Calculated properties

Q: What does r²SCAN give for Ti_Al substitutional defect at the coincidence-site interface of Al₃Sc(111) and Ta-terminated WC-structured TaN(0001) (preferred site, area per solute 0.87 nm², surface cell ratio 1:4, relative rotation 0°, residual TaN strain -1.6% / -1.6%) (remark: an idealized interface, with no sites tried inside the TaN)?
A: The shortest Ti-Al distance from the solute is 2.82 Å, the shortest Ti-Ta distance from the solute is 2.84 Å, the shortest Ti-Sc distance from the solute is 2.94 Å, the shortest Ti-N distance from the solute is 3.77 Å, the Hirshfeld magnetic moment of the Ti solute is 0.00 μB and the Voronoi volume of the Ti solute is 17.3 Å³.